Simulation summary

Compound	Case	Method	Remark	Result
monoclinic HfO$_{2}$	N$_{O}$-Zr$_{Hf}$ pair, charge 0, spin 1/2, on the O site with 3 Hf at a mean 2.08 Å, about C1 symmetry, nucleus: Hf with 6 O at 2.06 to 2.26 Å and 1 N at 2.11 Å, 2.11 Å from the atom with the most spin	HSE	this charge is never the stable one	atomic spin population (Voronoi partitioning) 0.006 electrons; site-projected net spin of s character (PAW sphere) -0.001 electrons
4H-SiC	C$_{Si}$-Sc$_{Si}$ pair, 4H polytype, charge 0, spin 1/2, on the hexagonal site of Si and the quasi-cubic site of Si, about Cs symmetry, nucleus: Si with 4 C at 1.84 to 1.88 Å, 1.86 Å from the atom with the most spin, mean of 2 alike	PBEsol on HSE06 geometries	-	atomic spin population (Voronoi partitioning) 0.014 electrons
zinc-blende GaAs	Ga$_{As}$-Ga$_{As}$ pair, charge +1, spin 1/2, about Cs symmetry, nucleus: Ga with 3 As at 2.45 to 2.54 Å and 1 Ga at 2.56 Å, 5.14 Å from the atom with the most spin	PBEsol on HSE06 geometries	the ground state is unsure	atomic spin population (Voronoi partitioning) -0.004 electrons